According to Meep, on r2SCAN+rVV10 with the gap of HSE06, LiO6ReSr2 in I4/m (gap: HSE06, wavelength: 2000, pitch: 900, height: 1000) has a zone efficiency of a planar lens at 2000 nm of 40.7 %.